Computed values

## Al₃CaO₇Y in P2₁
r²SCAN results
Bader volume averaged over Ca sites: 12.7 Å^3
Bader volume averaged over Y sites: 12.8 Å^3
Bader volume averaged over Al sites: 3.4 Å^3
Bader volume averaged over O sites: 16.2 Å^3

## holmium manganite (HoMnO₃) in Pnma
HSE06 results
remark: 4f moments left out
highest Mn on-site moment magnitude within atom-centered spheres: 3.32 Bohr magnetons
measured: HoMnO3 (hexagonal YMnO3 type, P63cm): ordered moment 3.5 μB (for Mn, neutron diffraction)

## N₁₂OP₆Zn₄ in I-43m
r2SCAN with spin–orbit coupling results
hole-band spin splitting: 0.00 meV
conduction-electron spin splitting: 0.00 meV

## Ag₄Au₂Ga in Cmmm
r²SCAN results
occupation n_4p per Ga atom: 2.6
occupied Ga 4p band centre relative to E_F: -3.97 eV

## CaRuIr2Ga4 in R-3m
r²SCAN results
occupation n_4d per Ru atom: 7.6
occupied Ru 4d band centre relative to E_F: -2.24 eV
occupation n_5d per Ir atom: 8.1
occupied Ir 5d band centre relative to E_F: -2.64 eV
occupation n_4s per Ga atom: 1.1
occupied Ga 4s band centre relative to E_F: -6.97 eV

## CrGeOS in Amm2
r2SCAN+rVV10 results
calculated bandgap: 0.0 eV

## AlBa₂MoO₆ in C2/m
r2SCAN+U results
ΔE_hull: 70 meV per atom
density: 6.14 g/cm^3

## Cu2AgZn2Al2 in C2/m
r²SCAN results
occupation n_3d per Cu atom: 9.8
occupied Cu 3d band centre relative to E_F: -3.81 eV
occupation n_4d per Ag atom: 9.7
occupied Ag 4d band centre relative to E_F: -6.29 eV
occupation n_3d per Zn atom: 10
occupied Zn 3d band centre relative to E_F: -8.18 eV

## Ba₂CrLuO₆ in Fm-3m
r2SCAN+U results
electric field gradient V_zz at O: 3.72 ×10²¹ V/m²
O-site field-gradient asymmetry parameter: 0.64
size of the O NMR quadrupolar coupling C_Q: 2.30 MHz
O NQR frequency ν_NQR (highest line): 0.647 MHz

## AuNiPt₂ in P4mm
r²SCAN results
real permittivity ε′ at 633 nm: -16
ε_2 at 633 nm: 19

## Zr2Rh3Si in R-3m
r²SCAN results
unscreened Drude plasma energy: 4.51 eV
unscreened plasma energy (minimum over polarisation directions): 3.63 eV
lowest bulk plasmon energy: 19.22 eV
plasmonic quality factor −ε_1/ε_2 at 633 nm: 0.06
α_s (opaque sample): 38 %
daylight transmission at 10 nm thickness: 18 %

## NpTeI in Pmmn
r2SCAN+rVV10 shifted to the HSE06 gap results
RI at 589 nm (along a): 2.88
real part of the refractive index for E ∥ b at 589 nm: 3.44
refractive index for 589 nm light polarised parallel to the c-axis: 2.66

## CuGaPd₂Sc₄ in R-3m
r²SCAN results
unscreened Drude plasma energy: 4.45 eV
unscreened plasma energy (minimum over polarisation directions): 4.34 eV
lowest bulk plasmon energy: 12.99 eV
plasmonic quality factor −ε_1/ε_2 at 633 nm: 0.22
α_s (opaque sample): 42 %
daylight transmission at 10 nm thickness: 50 %

## I₂KLi in Cmcm
r2SCAN+rVV10 results
calculated bandgap: 4.5 eV

## C₂₀H₁₈OS in P2₁
r2SCAN with spin–orbit coupling results
hole-band spin splitting: 0.00 meV
conduction-electron spin splitting: 0.00 meV

## La3Ru2Ge7 in Cmmm
r²SCAN results
D(E_F): 0.41 per eV per atom